Calculated properties

Within r2SCAN+rVV10 on rescaled rev-vdW-DF2 geometries, an interstitial oxygen impurity just beneath the (10-10) face of ruthenium (1.4 O/nm², most stable site at a depth of 2.15–4.3 Å) (remark: the same calculation in rev-vdW-DF2 missed its lab check on pure metals) is found to have an absorption energy (O referenced to gas-phase H2O − H2, negative = exothermic) of 3.60 eV and an energy with respect to surface-adsorbed O of 4.07 eV.
an interstitial phosphorus impurity just beneath the (110) face of rhodium (1.6 P/nm², most stable site at a depth of 2.15–4.3 Å) was studied in rev-vdW-DF2 (remark: this method missed its lab check on pure metals; metastable, as a structure with a displaced host atom lies lower), where its phosphorus absorption energy (gas reference: PH3 minus 3/2 H2, negative for exothermic uptake) equals 0.92 eV and its energy with respect to surface-adsorbed P equals 3.66 eV.
subsurface interstitial F under the Mo(110) surface (1.8 F atoms/nm², most stable site 2.15 to 4.3 Å deep) was studied in RPBE on rescaled rev-vdW-DF2 geometries (remark: the same calculation in rev-vdW-DF2 missed its lab check on pure metals), where its reaction energy for HF(g) → F(absorbed) + ½ H2(g) (negative if exothermic) equals 4.39 eV and its energy with respect to surface-adsorbed F equals 5.40 eV.
an interstitial P atom beneath the CoSi2(111) surface with Si termination (P areal density 2.0 nm⁻², energetically preferred site in the top 2.58 Å of the solid) was studied in rev-vdW-DF2 (remark: this method missed its lab check on pure metals; the thin clean slab is slightly more stable with its upper planes slid; metastable, as a structure with a displaced host atom lies over 1 eV lower), where its phosphorus absorption energy (gas reference: PH3 minus 3/2 H2, negative for exothermic uptake) equals 2.49 eV and its energy with respect to surface-adsorbed P equals 3.12 eV.
Within rev-vdW-DF2, interstitial N in the subsurface of Al/Sc-terminated Al3Sc(111) (1.1 N/nm², most stable site at a depth of 2.15–4.3 Å) (remark: this method missed its lab check on pure metals) is found to have a nitrogen absorption energy (gas reference: NH3 minus 3/2 H2, negative for exothermic uptake) of -0.27 eV and an energy with respect to surface-adsorbed N of 0.17 eV.
Within BEEF-vdW on rescaled rev-vdW-DF2 geometries, subsurface interstitial O under the Ni/Si-terminated NiSi(111) surface (axes b < a < c, 1.3 O atoms/nm², most stable site 2.15 to 4.3 Å deep) (remark: the same calculation in rev-vdW-DF2 missed its lab check on pure metals) is found to have an absorption energy (O referenced to gas-phase H2O − H2, negative = exothermic) of 2.01 eV and an energy with respect to surface-adsorbed O of 3.27 eV.
Within rev-vdW-DF2, an interstitial H atom beneath the Al3Ta(110) surface with Al termination (H areal density 1.4 nm⁻², energetically preferred site in the top 2.15 Å of the solid) (remark: this method missed its lab check on pure metals) is found to have a reaction energy ΔE for 1/2 H2(g) → absorbed H (ΔE < 0 exothermic) of 0.46 eV and an energy with respect to surface-adsorbed H of 0.41 eV.